First-principles data

| Formula | Symmetry | System | Theory | Result |
|---|---|---|---|---|
| Er2CuAl(110) surface | #123 | - | r²SCAN | adsorption energy of intact NH3 (r²SCAN) -1.06 eV |
| Cu2CdSiSe4 | Pmn21 | - | HSE | calculated energy band gap 1.57 eV |
| Ti3SnO8 | Immm | face: (0 0 1) | a search for surface states (r2SCAN) | calculated E_g(surface) 2.13 eV |
| stannite Cu2BeSnS4 | - | - | r2SCAN+rVV10 | total magnetic moment per atom 0.00 μB per atom |